DFT results

We ran r2SCAN with spin–orbit coupling on hole carriers in tetragonal Ba<sub>2</sub>Ca<sub>2</sub>BiAsO (I4mm) (remark: The undoped crystal's own electrons and holes change the coefficient by 10 μV/K or more up to 10¹⁹ per cm³ at 600 K and up to 10¹⁹ at 900 K, and the second set's often at heavier doping and lower temperature too. Those values hang on the gap, and on giving electrons and holes the same relaxation time. r2SCAN usually makes a gap too narrow. HSE06 gives these bands a gap of 0.39 eV) and found that its S (600 K, doping 1e+18 cm⁻³) is 97 uV/K, its S (600 K, doping 1e+19 cm⁻³) is 250 uV/K and its S (600 K, doping 1e+20 cm⁻³) is 103 uV/K.
We ran r2SCAN with spin–orbit coupling on hole carriers in tetragonal Cu<sub>2</sub>CdO<sub>4</sub> (I4<sub>1</sub>/amd) (remark: The undoped crystal's own electrons and holes change the coefficient by 10 μV/K or more up to 10¹⁹ per cm³ at 600 K and up to 10²⁰ at 900 K, and the second set's often at heavier doping and lower temperature too. Those values, of which some even have their sign reversed, hang on the gap, and on giving electrons and holes the same relaxation time. r2SCAN usually makes a gap too narrow. HSE06 gives these bands a gap of 2.40 eV) and found that its S (600 K, doping 1e+18 cm⁻³) is 319 uV/K, its S (600 K, doping 1e+19 cm⁻³) is 654 uV/K, its S (600 K, doping 1e+20 cm⁻³) is 466 uV/K and its S (600 K, doping 1e+21 cm⁻³) is 270 uV/K.
We ran r2SCAN with spin–orbit coupling on hole carriers in trigonal Sc<sub>4</sub>In<sub>2</sub>O<sub>9</sub> (P-3c1) and found that its S (600 K, doping 1e+18 cm⁻³) is 822 uV/K, its S (600 K, doping 1e+19 cm⁻³) is 623 uV/K, its S (600 K, doping 1e+20 cm⁻³) is 425 uV/K and its S (600 K, doping 1e+21 cm⁻³) is 230 uV/K.
When electrons in calcite-type AlBO3 (R-3c) is calculated with r2SCAN with spin–orbit coupling, the S (600 K, doping 1e+18 cm⁻³) is -643 uV/K, the S (600 K, doping 1e+19 cm⁻³) is -445 uV/K, the S (600 K, doping 1e+20 cm⁻³) is -252 uV/K and the S (600 K, doping 1e+21 cm⁻³) is -91 uV/K.
We ran HSE06 with spin–orbit coupling on electrons in HgSnS (P3m1) and found that its S (600 K, doping 1e+18 cm⁻³) is -515 uV/K, its S (600 K, doping 1e+19 cm⁻³) is -359 uV/K, its S (600 K, doping 1e+20 cm⁻³) is -176 uV/K and its S (600 K, doping 1e+21 cm⁻³) is -65 uV/K.
We ran r2SCAN with spin–orbit coupling on hole carriers in monoclinic LaAg<sub>2</sub>BiS<sub>4</sub> (P2/m) (remark: The undoped crystal's own electrons and holes change the coefficient by 10 μV/K or more up to 10¹⁹ per cm³ at 900 K, and the second set's often at heavier doping and lower temperature too. Those values hang on the gap, and on giving electrons and holes the same relaxation time. r2SCAN usually makes a gap too narrow. HSE06 gives these bands a gap of 1.05 eV) and found that its S (600 K, doping 1e+18 cm⁻³) is 646 uV/K, its S (600 K, doping 1e+19 cm⁻³) is 452 uV/K, its S (600 K, doping 1e+20 cm⁻³) is 262 uV/K and its S (600 K, doping 1e+21 cm⁻³) is 98 uV/K.
When n-type carriers in tetragonal BiOSe (I4/mmm) is calculated with HSE06 with spin–orbit coupling, the S (600 K, doping 1e+18 cm⁻³) is -552 uV/K, the S (600 K, doping 1e+19 cm⁻³) is -356 uV/K, the S (600 K, doping 1e+20 cm⁻³) is -175 uV/K and the S (600 K, doping 1e+21 cm⁻³) is -50 uV/K.
We ran HSE on holes in DyNiSb (F-43m) and found that its S (600 K, doping 1e+18 cm⁻³) is 254 uV/K, its S (600 K, doping 1e+19 cm⁻³) is 329 uV/K, its S (600 K, doping 1e+20 cm⁻³) is 157 uV/K and its S (600 K, doping 1e+21 cm⁻³) is 47 uV/K.